With r2SCAN meta-GGA, we obtain for Ag5 La4 Pt2 [P2/m] a density of states at the Fermi energy including spin-orbit interaction of 0.62 per eV per atom.